Within ωB97M-V/SMD//B3LYP-D4, Si-Si bond scission (Si cluster model: Si(SiH₃)F₂-SiH₃, etchant: HF + CH3COOH, solvent: water) (associative reaction path, 1 M etchant as a preformed complex, 3 added explicit waters) (remark: this method missed its lab check) is found to have a reactant-complex free energy at 25 °C, referenced to the free reactants of 15.8 kJ/mol, a Gibbs energy change at 25 °C on going from the separated reactants to transition state 1 (Si-F formation accompanied by 2 H transfers) of 21.1 kJ/mol, a ΔG(INT1, adduct) at 25 °C relative to separated reactants of 7.5 kJ/mol, a ΔG of the second intermediate vs. separated reactants (bond broken, new group bound to the center, 25 °C) of 68.4 kJ/mol and a relative Gibbs energy of the post-reaction complex (25 °C, separated reactants as zero) of -110.2 kJ/mol.

the breaking of the Si-N bond in a cluster model of SiCN, Si(NH₂)₃-NHCH₃, on reaction with H₃PO₄ in the aqueous phase (1 M etchant, 3 more waters treated explicitly, associative channel) was studied in LC-ωPBE-D3(BJ)/SMD//B3LYP-D4 (remark: this method missed its lab check), where its reactant-complex free energy at 25 °C, referenced to the free reactants equals -34.3 kJ/mol, its Gibbs free energy of the first transition state (Si-O bond formation and H transfer) relative to the separated reactants at 25 °C equals -11.4 kJ/mol, its ΔG(INT1, adduct) at 25 °C relative to separated reactants equals -98.1 kJ/mol, its TS2 free energy referenced to the free reactants (H-transfer step, T = 25 °C) equals -74.4 kJ/mol, its ΔG of the second intermediate vs. separated reactants (adduct, 25 °C) equals -83.9 kJ/mol and its ΔG(TS3, Si–O formation) vs. separated reactants at 25 °C equals -64.3 kJ/mol.